Ir8Ru, (110)-oriented slab, t_film ≈ 12 Å, surface ∥ parent {100}_cubic by PBEsol → cell parameter a 3.822 Å, b-axis length 11.47 Å, average nearest-neighbor distance ⟨d_NN⟩ 2.642 Å, thickness between the outermost atoms 9.374 Å